Simulation summary

AlInAu2Pd2Ti2 (space group P-4m2, no. 115), neutral In(Pd), 32-atom cell
functional: r²SCAN
density of states N(E) averaged over approximately EF ± 0.4 eV: 0.520 states/eV per atom

FeMn2V3 (space group P4/mmm, no. 123)
functional: r²SCAN
remark: doubtful
density of states N(E) averaged over approximately EF ± 0.4 eV: 0.511 states/eV per atom
near-EF spin polarization: 19.08 %
largest local magnetic moment (spin contribution): 2.899 μ_B

quadruple perovskite CdCu3Fe4O12, neutral Cu(Fe), 40-atom cell
functional: GGA-PBEsol
density of states N(E) averaged over approximately EF ± 0.4 eV: 0.488 states/eV per atom
near-EF spin polarization: -23.20 %
total magnetic moment per cell: 16.09 μ_B
largest local magnetic moment (spin contribution): 1.900 μ_B

SnLaMg (space group P-62m, no. 189)
functional: GGA-PBEsol
density of states N(E) averaged over approximately EF ± 0.4 eV: 0.778 states/eV per atom

VWTa2S8 (space group Imm2, no. 44), neutral Va(S) (site 2 of 4), 24-atom cell
functional: r2SCAN+D3(BJ)
density of states N(E) averaged over approximately EF ± 0.4 eV: 0.494 states/eV per atom

Sn3AlZn4Ba2 (space group P-4m2, no. 115)
functional: GGA-PBEsol
remark: doubtful
density of states N(E) averaged over approximately EF ± 0.4 eV: 0.274 states/eV per atom

TbFe2Si2 (space group I4/mmm)
functional: GGA-PBEsol
remark: not the ground state
density of states N(E) averaged over approximately EF ± 0.4 eV: 1.799 states/eV per atom
near-EF spin polarization: -56.70 %
largest local magnetic moment (spin contribution): 5.968 μ_B

Cr3Ti2Zr2N7 (space group R3m, no. 160)
functional: GGA-PBEsol
density of states N(E) averaged over approximately EF ± 0.4 eV: 0.428 states/eV per atom
near-EF spin polarization: 11.77 %
largest local magnetic moment (spin contribution): 2.149 μ_B

Ba2Ag (space group Pnma)
functional: GGA-PBEsol
density of states N(E) averaged over approximately EF ± 0.4 eV: 1.139 states/eV per atom

Ga2Nb4BC (space group P-31m, no. 162)
functional: GGA-PBEsol
density of states N(E) averaged over approximately EF ± 0.4 eV: 0.361 states/eV per atom

Ti4O5 (space group I4/m, no. 87), S(O) (5-fold site), 1 in 20
functional: HSE
remark: doubtful: the cell isn't fully relaxed
density of states N(E) averaged over approximately EF ± 0.4 eV: 0.237 states/eV per atom

FeScSi (space group P4/nmm, no. 129), neutral Va(Si), 24-atom cell
functional: r²SCAN
remark: doubtful
density of states N(E) averaged over approximately EF ± 0.4 eV: 0.706 states/eV per atom
near-EF spin polarization: -8.95 %
total magnetic moment per cell: 6.14 μ_B
largest local magnetic moment (spin contribution): 2.325 μ_B